Simulation summary

At the GGA-PBEsol level, Sr2N2F (010) [C2/c] (4.2 Å thick) shows a work function Φ of 2.08 eV.